Q: What does transition-state theory on HSE06-D3(BJ)//r²SCAN+rVV10 give for the reaction Ge (second layer) + Si (top layer) → Ge (top layer) + Si (second layer) (direct exchange between the top two layers; the two bonded atoms swap places directly, with no adatom or vacancy to help) on H-covered Si(001)-2×1, strained by +3.0% in its plane (2.51 nm² cell) (remark: not checked against measurements)?
A: The log10 of the rate constant in s⁻¹ at 400 °C is -12.5, the log10 of the rate constant in s⁻¹ at 600 °C is -6.3, the log10 of the rate constant in s⁻¹ at 800 °C is -2.5 and the log10 of the rate constant in s⁻¹ at 1000 °C is 0.2.

Q: What does RPBE//rev-vdW-DF2 give for F atom transfer from adsorbed SiFI₃ to the Si-terminated CoSi₂(111) surface, leaving SiI₃* (remark: a lower path, on which other bonds change too, may exist; only an estimate, as no saddle converged; further bonds break past the saddle)?
A: The transition-state level on the energy profile, with the gas-phase reactant as zero is 1.69 eV.

Q: What does r²SCAN+rVV10 give for P42/nmc tetragonal HfO₂:(La,F), La on 3.12% of cation sites, F on 1.56% of anion sites (unstressed, disorder represented by a single Hf₃₁LaO₆₃F quasirandom cell)?
A: The unit-cell volume per cation site is 33.50 Å3.

Q: What does rev-vdW-DF2 give for substitutional Sc at a site 4.4 Å below the Mo(110) surface (remark: this method missed its lab check on pure metals)?
A: The substitutional energy of Sc at the Mo site (μ_Sc and μ_Mo from the pure solids) is -0.24 eV.

Q: What does HSE06 (partly with r²SCAN force constants) + T-matrix and Boltzmann transport give for Sn on Al's site in zinc-blende AlP (F-43m) (charge +1, no free-carrier scattering, 1e20 defects/cm³) (remark: the same calculation in r2SCAN missed its lab check on dopants that give free carriers; the defect's scattering is probably a little low)?
A: The mean phonon relaxation rate due to defect scattering at 1 THz is 0.50 ns⁻¹, the mean phonon relaxation rate due to defect scattering at 1.5 THz is 4.0 ns⁻¹, the mean phonon relaxation rate due to defect scattering at 2 THz is 29 ns⁻¹, the mean phonon relaxation rate due to defect scattering at 3 THz is 190 ns⁻¹, the mean phonon relaxation rate due to defect scattering at 4 THz is 75 ns⁻¹ and the mean phonon relaxation rate due to defect scattering at 6 THz is 53 ns⁻¹.

Task: estimate the HSE06 result for a Sc-for-Ca substitution in CaF₂ (Fm3̄m, #225) (remark: this method missed its lab check on levels).
Answer: emission FWHM at 300 K for hole capture in charge state 0 0.82 eV

Task: estimate the RPBE result for a Sc-for-Ti substitution in TiN (remark: not checked against measurements).
Answer: relaxation volume ΔV_rel 3.3 Å3, slope of the defect formation energy versus biaxial strain in the (001) plane (tensile positive) -83 meV/% and formation energy change per unit tensile strain under [100] uniaxial stress -34 meV/%

Task: estimate the r²SCAN result for a Si dangling bond (backed by three N) near the interface of SiO2 on Si3N4 (model 2) (2.3 Å into the amorphous Si3N4 from interface 1) (remark: one site in one model; the same calculation in HSE06 missed its lab check).
Answer: effective electron correlation energy, U_eff, of the defect in charge state 0 1.45 eV

Q: What does rev-vdW-DF2 give for gaseous Sn(PMe3)2Cl4 (from the crystal with space group P21/c, 2 formula units per primitive cell)?
A: The molecular dipole moment is 0.82 D, the lowest harmonic wavenumber is 7 cm-1, the average Sn-Cl bond distance is 2.477 Å and the average Sn-P bond distance is 2.608 Å.

Q: What does PBEsol on HSE06 geometries give for the mean line of the regular Hf atoms inside the amorphous HfO2 in a stack of HfO₂ on (0001)-oriented GaN (remark: one small model of the interface; the frozen core made Hf's shifts 21% too large in test molecules)?
A: The atom-to-atom standard deviation σ of the Hf 4f chemical shift (initial state) is 0.31 eV.

Q: What does PBEsol on HSE06 geometries give for an O-for-N substitution in zinc-blende BN (charge 0, spin 1/2, about Td symmetry, nucleus: B with 3 N at 1.53 Å and 1 O at 1.65 Å, with the most spin, mean of 4 alike) (remark: this charge is never the stable one; may not be the lowest state of this charge; not fully relaxed; the cell is far too small for this state)?
A: The isotropic ¹¹B hyperfine coupling constant is 2.73 MHz, the A_dip(¹¹B) (A∥ = A_iso + 2A_dip) is 2.65 MHz, the ¹¹B quadrupolar coupling constant CQ is 2.05 MHz and the net spin within the atom's Voronoi cell is 0.033 electrons.

Task: estimate the LAK on r²SCAN geometries result for an O atom (bonded to 2 In, 1 Ga and 1 Zn; 2.66 Å from the defect) at an O vacancy (charge 0; the missing O was bonded to 2 In, 1 Ga and 1 Zn; nearest metals Ga at 1.3 Å, In at 2.0 Å, In at 2.4 Å, Zn at 2.5 Å and In at 3.5 Å) in amorphous In-Ga-Zn oxide (In:Ga:Zn = 4:1:1) (remark: such values missed their lab check; a learned potential made the glass).
Answer: ¹⁷O NMR quadrupolar coupling parameter C_Q -4.29 MHz